Computed values

DFT (PBEsol) predicts that Hf1 Sb1 (Cmcm, No. 63) (r2SCAN structure, axes a < b < c) has an average Fermi velocity of 2.77 ×10⁵ m/s.
DFT (PBEsol) gives Mg4Ir7As6 (Im-3m) (r2SCAN structure) an average Fermi velocity of 4.04 ×10⁵ m/s.
hybrid DFT (HSE06) predicts that Cu1 Lu1 Sb2 (P4/nmm, No. 129) (r2SCAN structure) has an average Fermi velocity of 11.3 ×10⁵ m/s.
DFT (PBEsol) predicts that Bi2 Cu2 O4 Se2 Y1 (I4/mmm, No. 139) (r2SCAN structure) has an average Fermi velocity of 3.48 ×10⁵ m/s.
DFT (PBEsol) predicts that Ag1 Pb3 Zr5 (P6<sub>3</sub>/mcm, No. 193) (r2SCAN structure) has an average Fermi velocity of 2.74 ×10⁵ m/s.
DFT (r2SCAN) gives Al2 B1 La1 Ru2 (P4/mmm, No. 123) (r2SCAN structure) an average Fermi velocity of 4.60 ×10⁵ m/s.
LAK predicts that Ge4 Ir1 (P3<sub>1</sub>21, No. 152) (r2SCAN structure) has an average Fermi velocity of 3.80 ×10⁵ m/s.
DFT (PBEsol) predicts that Cu1 Si1 Zr1 (Pnma, No. 62) (r2SCAN structure, axes b < a < c) has an average Fermi velocity of 3.59 ×10⁵ m/s.
hybrid DFT (HSE06) gives hcp Hf (P63/mmc) (r2SCAN structure) an average Fermi velocity of 6.36 ×10⁵ m/s.
r²SCAN + SOC gives Ge1 Os1 Sc1 (P-62m, No. 189) (r2SCAN structure) an average Fermi velocity of 4.70 ×10⁵ m/s.
hybrid DFT (HSE06) gives Ni3 Sn4 (C2/m, No. 12) (r2SCAN structure, axes b < c < a) an average Fermi velocity of 8.99 ×10⁵ m/s.
LAK predicts that Ag1 Bi6 S9 (C2/m, No. 12) (r2SCAN structure, axes b < a < c) (remark: without dispersion, so weakly bound layers or chains may lie too far apart) has an average Fermi velocity of 7.02 ×10⁵ m/s.